DFT results

WN in Pm-3m, added Cd atom, having taken the site of one W, which it pushed off by r2SCAN => Bader charge of Cd 0.85 e, magnetic moment of Cd 0 μB, relaxation volume 13.3 Å³, shortest Cd-N distance 2.16 Å
ditungsten nitride (W₂N) in I4₁/amd, Cd hopping between interstitial positions by r2SCAN => Bader charge of Cd (in the lowest state) -0.31 e, magnetic moment of Cd (in the lowest state) 0 μB, relaxation volume (in the lowest state) 25.6 Å³, shortest Cd-W distance (in the lowest state) 2.42 Å, shortest Cd-N distance (in the lowest state) 2.71 Å
cobalt disilicide (CoSi₂) in Fm3̄m, one extra Cd atom, on a Co site, having kicked out the Co atom by r2SCAN => Bader charge of Cd -0.27 e, magnetic moment of Cd 0 μB, relaxation volume 19.4 Å³, shortest Cd-Si distance 2.55 Å, shortest Cd-Co distance 2.58 Å
HfC in Fm-3m, Cd migration by the vacancy mechanism, on C's site, paired with a vacancy of C by r2SCAN => Bader charge of Cd (at the transition state) -0.46 e, magnetic moment of Cd (at the transition state) 0 μB, relaxation volume (at the transition state) 23.1 Å³, shortest Cd-C distance (at the transition state) 2.29 Å, shortest Cd-Hf distance (at the transition state) 2.57 Å
tungsten carbide (WC) in P6̄m2, Cd hopping between interstitial positions by r2SCAN => Bader charge of Cd (at the transition state) 0.01 e, magnetic moment of Cd (at the transition state) 0 μB, relaxation volume (at the transition state) 22.6 Å³, shortest Cd-C distance (at the transition state) 2.07 Å, shortest Cd-W distance (at the transition state) 2.33 Å
Ta₅N₆ in P6₃/mcm, Cd hopping between interstitial positions by r2SCAN => Bader charge of Cd (in the lowest state) 1.17 e, magnetic moment of Cd (in the lowest state) 0 μB, relaxation volume (in the lowest state) 11.7 Å³, shortest Cd-N distance (in the lowest state) 2.24 Å
Al3Sc in Pm-3m, Cd on Al's site by r2SCAN => Bader charge of Cd -0.93 e, magnetic moment of Cd 0 μB, shortest Cd-Al distance 2.91 Å, shortest Cd-Sc distance 2.94 Å
nickel monosilicide (NiSi) in Pnma, vacancy-mediated Cd diffusion, Si-site species + V_Si pair, cell setting with b < a < c by r2SCAN => Bader charge of Cd (in the lowest state) 0.34 e, magnetic moment of Cd (in the lowest state) 0 μB, relaxation volume (in the lowest state) 2.6 Å³, shortest Cd-Ni distance (in the lowest state) 2.44 Å, shortest Cd-Si distance (in the lowest state) 2.66 Å